optPBE-vdW run on Ni5PdFe4Mn2 (space group P2/m), Va_Ni^{×} center (next to 6 Fe, 2 Mn, 3 Ni and 1 Pd), 24-atom cell finished: density of states within about 0.4 eV of the Fermi level = 1.175 states/eV per atom, spin polarisation near the Fermi level = -2.44 %, net spin moment of the cell = 36.41 μB, largest spin moment on one atom = 2.842 μB
rev-vdW-DF2 run on Sn4CdHg3Se8 (space group R3m) finished: energy of mixing from SnHgSe2 and SnCdSe2 in the R3m structure = 0.433 meV/atom